[r2SCAN, for one domain at 0 K] germanium disulfide (GeS2) (I-42d, #122): abs(d_33) = 0.0 pC/N
[r2SCAN, for one domain at 0 K] Be3Si9B36C (R3m): abs(d_33) = 0.4 pC/N